Calculated properties

[r2SCAN molecular dynamics] initially clean Al(100) surface with F at a coverage of 0.8 × 10¹⁴ cm⁻², recoil ejection of Al from the surface, kick along the outward normal to Al, 8 Al-Al and 1 Al-F bonds to the surface, 1.16 Å below the highest atom, 1.27 nm² cell at 0 K, one trajectory at 4.996 eV recoil: magnetic moment from the spin density inside the Al's atomic spheres at a simulation time of 81.45 fs = 0.00 Bohr magnetons, magnetic moment from the spin density inside the Al's atomic spheres at a simulation time of 102.83 fs = 0.00 Bohr magnetons, magnetic moment from the spin density inside the Al's atomic spheres at a simulation time of 125.72 fs = 0.10 Bohr magnetons